Calculated properties

FePtBe2 in I4/mmm by r2SCAN -> ρ_calc 10.47 g/cm³, crystal binding energy relative to isolated atoms 4.91 eV atom⁻¹, total DOS at the Fermi energy 0.14 per eV per atom
HfSeS in R3m, #160 by LDA -> formation energy from the elements -1.5 eV atom⁻¹
Ir10B in P3m1, #156 by r2SCAN -> ρ_calc 21.53 g/cm³, crystal binding energy relative to isolated atoms 7.07 eV atom⁻¹, total DOS at the Fermi energy 0.78 per eV per atom
Re2TcRh2 in R3m, #160 by r2SCAN -> modulus of rigidity 168 GPa, Young's modulus E 432 GPa